{"formula": "orthorhombic ordered Mg0.5Hg0.5Se", "sg": "Pmn21", "case": "O(i)[0] defect, 32-atom supercell", "xc": "AM05", "calculated maximum bandgap in the neighbourhood of the Fermi energy [eV]": 0.535, "calculated E_LUMO − E_HOMO [eV]": 0.535}
{"formula": "orthorhombic Ti7As2S2", "sg": "Imm2", "case": "V(Ti)[0] defect (3-fold site), 33-atom supercell", "xc": "hybrid DFT (HSE06)", "near-Fermi-level density of states (DOS, window half-width ≈ 0.4 eV) [states/eV per atom]": 0.510}